Calculated properties

- bare W(110), reaction MoCp2H2 → MoH(C5H5)2* + H* (MoCp2H2 = bis(cyclopentadienyl)dihydridomolybdenum) at a full inhibitor layer of acetic acid (bound by AcOH → C2H3O2* + ½ H2; 7.4 per nm²), 1.48 nm² cell: rev-vdW-DF2//r2SCAN+rVV10 (remark: not checked against measurements; from a constrained structure, not a true saddle; the inhibitors move aside, over an unknown barrier) transition-state energy referenced to the reactants at infinite separation 5.20 eV, energy barrier with respect to the adsorbed state 5.63 eV, change in transition-state energy due to the inhibitor (inhibited − uninhibited, most favorable site on each) 9.67 eV
- hydrogenated amorphous silicon carbonitride (SiCN:H) with 39% H (modelled as Si36N22C28H54), reaction Si-H + HF → Si-F + H2 of one molecule with one Si-H bond, at one 1.49 Å bond picked for a low transition state, with the attacked Si bonded to 1 H, 2 N and 1 C, and the leaving H to 1 Si: r2SCAN on r2SCAN+rVV10 geometries (remark: barely checked against measurements; the glass is a bond-switching model; other bonds change too; probably about 0.2 eV too low, to judge by coupled cluster on molecules; the highest of 2 saddles) ETS (vs. free gas + empty glass) 0.66 eV, ETS − E(lowest state of the molecule beside the bond) 0.95 eV
- clean (0001) facet of Co, reaction [C4H9S]* + Hf(NMe2)4 → NMe2* + [C4H9S]Hf(NMe2)3 (Hf(NMe2)4 = tetrakis(dimethylamido)hafnium) at a full inhibitor layer of butanethiol (bound by BuSH → C4H9S* + ½ H2; 6.1 per nm²), less one molecule per cell,, A = 1.47 nm² per cell: rev-vdW-DF2//r2SCAN+rVV10 (remark: not checked against measurements; an inhibitor lifts off the surface, over an unknown barrier; from a constrained structure, not a true saddle) transition-state energy referenced to the reactants at infinite separation 3.75 eV, energy barrier with respect to the adsorbed state 4.23 eV
- amorphous TiO2 with 4.1 OH per nm², reaction O-H* + MoCl5 → O-MoCl4* + HCl at a full inhibitor layer of aniline (bound by aniline + OH* → C6H6N* + H2O; 2.7 per nm²), less one molecule per cell,, 1.46 nm² cell: HSE06-D3(BJ)//r2SCAN+rVV10 (remark: not checked against measurements; from a constrained structure, not a true saddle; one patch of a glass that a learned potential made; the products lie above the transition state) transition-state energy referenced to the reactants at infinite separation -1.63 eV, change in transition-state energy due to the inhibitor (inhibited − uninhibited, most favorable site on each) -0.51 eV
- clean (110) facet of Mo, reaction MoCl5 → MoCl4* + Cl* at a full inhibitor layer of CF3COOH (bound by CF3COOH → C2OF3* + O* + ½ H2; 3.9 per nm²), A = 1.54 nm² per cell: optB88-vdW//r2SCAN+rVV10 (remark: not checked against measurements; from a constrained structure, not a true saddle; the inhibitors move aside, over an unknown barrier) transition-state energy referenced to the reactants at infinite separation -0.59 eV
- amorphous SiO2 with 4.1 OH per nm², reaction [C4H9O3P]H* + Hf(NEtMe)4 → [C4H9O3P]Hf(NEtMe)3* + HNEtMe (Hf(NEtMe)4 = tetrakis(ethylmethylamido)hafnium) at a full inhibitor layer of butylphosphonic acid (bound by BuPO3H2 + OH* → PC4H10O3* + H2O; 3.4 per nm²), 1.45 nm² cell: rev-vdW-DF2//r2SCAN+rVV10 (remark: not checked against measurements; one patch of a glass that a learned potential made; the slab has a lower form; the top may be a constrained point on the way into the layer) transition-state energy referenced to the reactants at infinite separation 0.01 eV
- clean (0001) facet of Ru, reaction Hf(OtBu)4 → Hf(OtBu)3* + OtBu* (Hf(OtBu)4 = tetrakis(tert-butoxo)hafnium) at a full inhibitor layer of acetylacetone (enol) (bound by Hacac → C5H7O2* + ½ H2; 2.5 per nm²), less one molecule per cell,, A = 1.57 nm² per cell: r2SCAN+rVV10 (remark: not checked against measurements; from a constrained structure, not a true saddle) transition-state energy referenced to the reactants at infinite separation -0.08 eV, energy barrier with respect to the adsorbed state 1.20 eV, change in transition-state energy due to the inhibitor (inhibited − uninhibited, most favorable site on each) 2.36 eV
- bare Cu(111), reaction HfCp(NMe2)3 → Hf(C5H5)(NMe2)2* + NMe2* (HfCp(NMe2)3 = (cyclopentadienyl)tris(dimethylamido)hafnium) at a full inhibitor layer of 1-octanethiol (bound by OctSH → C8H17S* + ½ H2; 6.1 per nm²), less one molecule per cell,, 1.48 nm² cell: optB88-vdW//r2SCAN+rVV10 (remark: not checked against measurements; a lower path may exist; a surface atom is drawn up, over an unknown barrier; an inhibitor lifts off the surface, over an unknown barrier; from a constrained structure, not a true saddle; includes a rearrangement of the surface; the inhibitors move aside, over an unknown barrier) transition-state energy referenced to the reactants at infinite separation 6.07 eV, energy barrier with respect to the adsorbed state 6.88 eV, change in transition-state energy due to the inhibitor (inhibited − uninhibited, most favorable site on each) 6.47 eV
- amorphous HfO2 with 6.7 OH per nm², reaction O-H* + Hf(NMe2)4 → O-Hf(NMe2)3* + HNMe2 (Hf(NMe2)4 = tetrakis(dimethylamido)hafnium) at a full inhibitor layer of bis(dimethylamino)dimethylsilane (bound by SiMe2(NMe2)2 + H* → SiC4H12N* + C2H7N; 1.7 per nm²), 1.19 nm² cell: rev-vdW-DF2//r2SCAN+rVV10 (remark: not checked against measurements; includes a rearrangement of the surface; one patch of a glass that a learned potential made; the top may be a constrained point on the way into the layer) transition-state energy referenced to the reactants at infinite separation 0.49 eV, change in transition-state energy due to the inhibitor (inhibited − uninhibited, most favorable site on each) 2.16 eV
- hydroxylated monoclinic ZrO2(-111) facet bearing 4.5 bridging OH groups per square nanometer, reaction MoCl5 → MoCl4* + Cl* at a full inhibitor layer of (dimethylamino)trimethylsilane (bound by SiMe3(NMe2) + H* → SiC3H9* + C2H7N; 3.0 per nm²), A = 1.33 nm² per cell: rev-vdW-DF2//r2SCAN+rVV10 (remark: not checked against measurements; from a constrained structure, not a true saddle; the top may be a constrained point on the way into the layer) transition-state energy referenced to the reactants at infinite separation 0.93 eV, change in transition-state energy due to the inhibitor (inhibited − uninhibited, most favorable site on each) 3.41 eV
- Si(100)-(2×1) with two H per dimer, one on each dimer atom, reaction Si-H* + MoCl5 → Si-MoCl4* + HCl at a full inhibitor layer of butylphosphonic acid (bound by BuPO3H2 + H* → PC4H10O3* + H2; 5.1 per nm²), less one molecule per cell,, A = 1.18 nm² per cell: HSE06-D3(BJ)//r2SCAN+rVV10 (remark: not checked against measurements; a higher saddle may lie on the way; an unconfirmed saddle) transition-state energy referenced to the reactants at infinite separation 1.92 eV, change in transition-state energy due to the inhibitor (inhibited − uninhibited, most favorable site on each) 2.25 eV
- a-Al2O3 with a surface OH coverage of 7.2 per nm², reaction Mo(MeCp)(CO)2(NO) → Mo(MeCp)(CO)(NO)* + CO (Mo(MeCp)(CO)2(NO) = dicarbonyl(methylcyclopentadienyl)(nitrosyl)molybdenum) at a full inhibitor layer of aniline (bound by aniline + OH* → C6H6N* + H2O; 4.5 per nm²), less one molecule per cell,, A = 1.11 nm² per cell: ωB97M-V//r2SCAN+rVV10 (remark: not checked against measurements; a higher saddle may lie on the way; from a constrained structure, not a true saddle; one patch of a glass that a learned potential made; the constraint may raise the top; the slab has a lower form; the true top may be higher) transition-state energy referenced to the reactants at infinite separation 2.36 eV, energy barrier with respect to the adsorbed state 3.07 eV, change in transition-state energy due to the inhibitor (inhibited − uninhibited, most favorable site on each) 2.55 eV
- TiN (100), bare, reaction [CH3O]* + Ru(PhEt)(Et-chd) → [CH3O]Ru(PhEt)* + Et-chd (Ru(PhEt)(Et-chd) = (1-ethyl-1,4-cyclohexadiene)(ethylbenzene)ruthenium) at a full inhibitor layer of trimethoxy(propyl)silane (bound by Si(nPr)(OMe)3 → SiC5H13O2* + CH3O*; 1.7 per nm²), less one molecule per cell,, A = 1.78 nm² per cell: r2SCAN+rVV10 (remark: not checked against measurements; a spectator ligand has slipped on or left its metal; from a constrained structure, not a true saddle) transition-state energy referenced to the reactants at infinite separation 1.78 eV, energy barrier with respect to the adsorbed state 2.97 eV
- a-Si3N4 surface bearing 4.3 NH2 groups and 4.3 NH groups per nm², reaction [C2H3O2]* + TiCl4 → Cl* + [C2H3O2]TiCl3 at a full inhibitor layer of acetic acid (bound by AcOH + NH2* → C2H3O2* + NH3; 4.3 per nm²), less one molecule per cell,, A = 1.16 nm² per cell: optB88-vdW//r2SCAN+rVV10 (remark: not checked against measurements; its edge-sharing tetrahedra may be unusually reactive; one patch of a glass that a learned potential made; the slab has a lower form) transition-state energy referenced to the reactants at infinite separation 0.69 eV, energy barrier with respect to the adsorbed state 2.09 eV, ΔE, separated reactants → adsorbed products -0.54 eV, overall reaction energy, separated reactants to separated products 0.28 eV
- methyl-terminated OSG (SiCOH) with Me/Si ≈ 0.33 (Si30C10O55H30 cell), reaction Si-CH3 + HF → Si-F + CH4 of one molecule with one Si-CH3 bond, one typical bond, r = 1.84 Å, θ(Si–C–X) = 111°/111°/111°, nearest neighbors of attacked Si: 3 O and 1 C, of leaving C: 3 H and 1 Si: rev-vdW-DF2 on r2SCAN+rVV10 geometries (remark: barely checked against measurements; the glass is a bond-switching model; probably about 0.2 eV too low, to judge by coupled cluster on molecules) ETS (vs. free gas + empty glass) 1.38 eV, ETS − E(lowest state of the molecule beside the bond) 1.90 eV
- amorphous WO3 slab with a surface OH density of 4.1 per nm², modeling the native oxide on tungsten, reaction [C2H3O2]* + Ru(tmm)(CO)3 → [C2H3O2]Ru(tmm)(CO)2* + CO (Ru(tmm)(CO)3 = tricarbonyl(trimethylenemethane)ruthenium) at a full inhibitor layer of acetic acid (bound by AcOH + OH* → C2H3O2* + H2O; 3.4 per nm²), less one molecule per cell,, A = 1.46 nm² per cell: r2SCAN+rVV10 (remark: not checked against measurements; an unconfirmed saddle; one patch of a glass that a learned potential made) transition-state energy referenced to the reactants at infinite separation 1.26 eV, energy barrier with respect to the adsorbed state 2.04 eV